DFT results

When double perovskite FeCoLa<sub>2</sub>O<sub>6</sub>(10-11) surface [R-3, #148] (top layer a half layer of Co, then O, from the bulk band edges) is calculated with HSE06, the IP is 5.07 eV.
When the (110) surface of Cu2InO4 [I41/a] (ending in O over 2 Cu, from the bulk band edges) is calculated with r2SCAN, the IP is 6.08 eV.